Calculated properties

one-shot HSE06 on r²SCAN+rVV10 orbitals and geometries gives a free-standing (001) film of 6 cation layers cut from monoclinic (P21/c) Hf0.5Zr0.5O2 (Hf and Zr in alternate planes, 2×1 cell, bare, doped with 1 La for Hf and 1 F for O per 53 Å² cell, dopants in the second cation layer at the face with the lower vacuum level before doping) (remark: not checked against measurements) a La solution energy with hexagonal La₂O₃ and HF as sources and monoclinic HfO₂ and H₂O as sinks of -0.821 eV per La.